DFT results

Crystal, Case, Theory, N_gauche in the tails [per cell], Mean number of adsorbate–substrate bonds [per molecule], Mean molecule–substrate oxygen–copper bond distance [angstrom]
bare Cu(111), "ordered monolayer of the carboxylic acid C12H24O2 (R-COOH → RCOO* + ½ H2, R = undecyl), 5.21 molecules per nm², 2 per cell", rev-vdW-DF2, 0, 2, 2.00